Computed values

Within r²SCAN-D4//ωB97X-D3(BJ), the gas-phase dissociative ionization e⁻ + RuMeCl → RuCl + CH3⁺ + 2 e⁻ (remark: not checked against measurements; a ground state's spin is unsure) is found to have a thermochemical threshold energy at 0 K of 12.44 eV. Within rev-vdW-DF2//r²SCAN+rVV10, H2 adsorbed on amorphous SiO2 with 4.1 OH per nm², carrying the product of O-H* + Mo(cht)(CO)3 → O-Mo(CO)3(cht·H)* (1.45 nm² cell) (remark: not checked against measurements; one patch of a glass that a learned potential made; the slab has a lower form) is found to have a molecular adsorption energy (negative if bound) of -0.14 eV. Within HSE06 on r²SCAN geometries, an O atom (bonded to 2 In, 1 Ga and 1 Zn; to 1 In, 1 Ga and 1 Zn without the defect; 3.55 Å from the defect) at an O vacancy holding one H (charge +1; as H on metal; the missing O was bonded to 1 In and 3 Zn; nearest metals Zn at 1.9 Å, Zn at 2.0 Å, In at 2.0 Å, Zn at 2.8 Å and Zn at 3.3 Å) in InGaZnO4 in the amorphous phase (remark: such values missed their lab check; a learned potential made the glass; includes a lasting rearrangement of the glass) is found to have a quadrupole coupling C_Q of ¹⁷O of -3.32 MHz. Within B2GP-PLYP-D3(BJ)//ωB97X-D3(BJ), the gas-phase dissociative electron attachment e⁻ + MgMe(OH) → Mg(OH)⁻ + CH3 (remark: not checked against measurements) is found to have a thermochemical threshold energy at 0 K of 1.60 eV. Within ωB97M-V//ωB97X-D3(BJ), gaseous Ru(NMe2) (name: (dimethylamido)ruthenium) (remark: a ground state's spin is unsure; not a one-electron transition, so may not be a spectrum's first strong band) is found to have a change in the cation's energy on relaxing from the neutral's geometry of -0.04 eV. Within r²SCAN+rVV10, ZrCp(NMe2)3 adsorbed on amorphous Al2O3 with 7.2 OH per nm² (coverage 0.45 per nm², intact) (remark: not checked against measurements; one small patch, and a learned potential made the glass; the surface is metastable, as it has a lower form; at best metastable, as a reacted form is lower in r2SCAN+rVV10; a bond of the surface opens) is found to have an adsorption energy (negative if bound) of -1.61 eV. the gas-phase reaction WF6 + cyclo[OSiH2OSiH2OSiH2OSiH2] → W(OSiH2OSiH2OSiH2OSiH2F)F5 (second reactant: a molecular model of a siloxane ring of four Si; surface modeled: silica) was studied in transition-state theory with Eckart tunneling on ωB97M-V//ωB97X-D3(BJ) (remark: not checked against measurements; part of the path wasn't followed, so the barrier may be higher), where its log10 of the reaction probability per collision (100 °C, high-pressure limit) equals -16.6, its log10 of the reaction probability per collision (200 °C, high-pressure limit) equals -14.4, its log10 of the reaction probability per collision (300 °C, high-pressure limit) equals -12.9 and its log10 of the reaction probability per collision (400 °C, high-pressure limit) equals -11.9. The reaction Hf(OiPr)* + 3 F* → Hf vacancy + HfF3(OiPr)(g) at a top Hf atom (originally bonded to 6 F) on HfF4(100) (1.52 nm² cell) was studied in rev-vdW-DF2//r²SCAN+rVV10 (remark: not checked against measurements), where its desorption energy of the etch product equals 3.16 eV. The band of the up-and-down vibration of H bonded to three Mo (mixed with the in-plane vibration of H bonded to three Mo; 2 modes per cell) at the reacting site after the step H2 → H* + H* (H2 dissociates at a bond to H) on clean (110) surface of molybdenum (1.1 nm² cell) was studied in rev-vdW-DF2 (remark: not checked against measurements; the product may have lower forms), where its infrared intensity (per cell, field normal to the surface) equals 0.6 km/mol. Within scalar-relativistic CCSD(T), a neutral Se atom interacting with a neutral Nb atom in vacuum (lowest electronic state found, relative to the separate atoms) (remark: not checked against measurements; less sure, as one determinant describes the pair poorly) is found to have an interaction energy (1.2 Å apart) of 72.49 eV. polar orthorhombic (Pca21) HfO2 with Sn on 12.5% of the cation sites (stress-free, one quasi-random Hf28Sn4O64 cell, single domain, axis 1 the long one and 3 along the polarization as counted from fluorite) was studied in r²SCAN (remark: not checked against measurements), where its elastic constant C44 equals 94 GPa, its elastic constant C55 equals 76 GPa and its elastic constant C66 equals 127 GPa. Within rev-vdW-DF2, CH3OH(ads) on Cl-precovered Ir(111) with an Cl areal density of 7.8 × 10^14 cm⁻² (1.03 nm² cell) (remark: this method missed its lab check on clean surfaces; the layer rearranges into a higher form than its reference, and a lower one may exist; the search may have missed a lower arrangement of the layer) is found to have an adsorption energy (negative if bound) of -0.60 eV and a change in adsorption energy from the clean surface (positive if weaker) of 0.10 eV. The H_Se defect in GeAsSe (Pnna) was studied in HSE06 (remark: a charge may not be stable; this method missed its lab check on levels), where its zero phonon line (electron capture at charge +1) equals 1.20 eV, its relaxation energy (electron capture at charge +1) equals 0.73 eV, its mean phonon energy (electron capture at charge +1) equals 12 meV, its lower bound on the Huang Rhys factor (electron capture at charge +1) equals 62.1, its classical barrier to nonradiative capture (electron capture at charge +1) equals 0.07 eV and its emission peak if radiative (electron capture at charge +1) equals 0.46 eV. One Ar atom in amorphous Si36O75H6 cell representing SiO2 with one OH per six silicon atoms (at one cell's lowest site, centred 3.01 Å from the nearest atom of the undisturbed glass, closest contact Ar to O 3.11 Å) was studied in r²SCAN+rVV10 (remark: not checked against measurements; the glass is a bond-switching model), where its solution energy (from the free gas, negative if bound) equals -0.25 eV and its zero-point correction to the solution energy equals 0.01 eV. Within r²SCAN molecular dynamics, one impact of a neutral 14.3 eV Xe atom on bare Pt(111) (incident at 45° from the normal, on a line that passes 1.34 Å from Pt at the top and 1.03 Å from Pt at the top, slab at 0 K, depths below the host's highest atom, negative above it) (remark: one trajectory, not a mean) is found to have a depth of the projectile (at 1.3 fs) of -4.37 Å, a depth of the projectile (at 16.5 fs) of -3.87 Å, a depth of the projectile (at 30.6 fs) of -3.41 Å, a depth of the projectile (at 44.7 fs) of -2.95 Å, a depth of the projectile (at 59 fs) of -2.49 Å and a depth of the projectile (at 73.6 fs) of -2.05 Å. tetragonal (P42/nmc) ZrO2 with Gd on 6.25% of the cation sites, Ga on 6.25% of the cation sites and compensating vacancies on 3.12% of the O sites (stress-free, one quasi-random Zr28Gd2Ga2O62 cell) was studied in r²SCAN (remark: the same calculation in r2SCAN+rVV10 missed its lab check), where its energy relative to the polar Pca21 phase equals -26.6 meV per formula unit. Within B2GP-PLYP-D3(BJ)//ωB97X-D3(BJ), gaseous P(OEt)3 (name: triethoxyphosphine) (remark: not checked against measurements) is found to have a vertical ionization energy of 8.85 eV and an adiabatic ionization energy of 7.71 eV. Within HSE06, Fe on Ti's site in rutile TiO2 (P42/mnm) (charge +1, spin 3/2, about C2v symmetry, nucleus: O with 3 Ti at 1.92 to 2.03 Å, 3.54 Å from the atom with the most spin, mean of 2 alike) (remark: this charge is never the stable one; the ground state is unsure) is found to have a principal ¹⁷O hyperfine value (smallest in size) of 0.22 MHz, a principal ¹⁷O hyperfine value (middle in size) of 0.23 MHz, a principal ¹⁷O hyperfine value (largest in size) of -0.92 MHz and a core-polarization part of the isotropic ¹⁷O hyperfine coupling of 0.16 MHz. Within r²SCAN+rVV10 + harmonic transition-state theory on rescaled rev-vdW-DF2 geometries and vibrations, outward diffusion of H at the Cu(111) surface (the most weakly bound atom of an adsorbed layer of 15.8 H atoms/nm² (8 per cell), with the others left on the surface, from its most stable site up to 2.15 Å deep to that on the surface, no tunneling) (remark: not checked against measurements; metastable, as a structure with another adatom moved lies lower) is found to have a log10 of the rate constant in s⁻¹ (200 °C) of 11.0, a log10 of the rate constant in s⁻¹ (300 °C) of 11.3 and a log10 of the rate constant in s⁻¹ (400 °C) of 11.5. The reaction Ta-O + H2O → Ta-OH + H-O of one molecule with one Ta-O bond in Ta2O5 glass (at one 1.81 Å bond picked as typical, with the attacked Ta bonded to 5 O, and the leaving O to 2 Ta at an angle of 141° to the bond) was studied in rev-vdW-DF2 on r²SCAN+rVV10 geometries (remark: barely checked against measurements; a learned potential made the glass; probably about 0.2 eV too low, to judge by coupled cluster on molecules; the search is unsure in glasses with a metal; the attacked bond doesn't fully break), where its transition-state energy (relative to the free gas and the empty glass) equals 1.10 eV. Within r²SCAN, polar orthorhombic (Pca21) ZrO2 with Ce on 18.8% of the cation sites (stress-free, one quasi-random Zr26Ce6O64 cell, single domain, axis 1 the long one and 3 along the polarization as counted from fluorite) (remark: not checked against measurements) is found to have an elastic constant C11 of 313 GPa, an elastic constant C22 of 379 GPa, an elastic constant C33 of 377 GPa, an elastic constant C23 of 137 GPa, an elastic constant C13 of 108 GPa and an elastic constant C12 of 131 GPa. The reaction MoF6 → MoF5* + F* (opening one of the surface's Si-N bonds) on a-Si2N2O with NH2, OH and NH surface densities of 1.7, 3.4 and 3.4 nm⁻² (1.18 nm² cell) was studied in HSE06-D3(BJ)//r²SCAN+rVV10 (remark: not checked against measurements; its edge-sharing tetrahedra may be unusually reactive; one patch of a glass that a learned potential made; the slab has a lower form), where its reaction energy (from the separated reactants to the adsorbed products) equals -1.57 eV. GaEt3 adsorbed on Si0.5Ge0.5(100)-(2×1), with one Cl on each dimer atom (coverage 0.82 per nm², reacted: split into GaC4H10Cl (with Cl from the surface, on Cl) and C2H5 (on Ge), 1 Ga-C bond opened) was studied in r²SCAN+rVV10 (remark: not checked against measurements; one random arrangement of the alloy; other products may be lower), where its reactive adsorption energy from the gas (negative if exothermic) equals -1.58 eV. An In atom (bonded to 6 O; 3.66 Å from the defect) at an O vacancy holding one H (charge -1; as H on metal; the missing O was bonded to 4 In; nearest metals In at 2.2 Å, In at 2.2 Å, In at 2.2 Å, In at 2.3 Å and In at 3.6 Å) in amorphous mixed oxide of indium, gallium and zinc in the atomic proportions 10:1:1 was studied in r²SCAN (remark: such values missed their lab check, which had only other elements; a learned potential made the glass; it may ionize in a larger cell; metals trap two of the electrons, and in HSE06 such forms are almost never as stable as charge +1), where its quadrupole coupling C_Q of ¹¹⁵In equals 156 MHz and its field-gradient asymmetry η equals 0.30.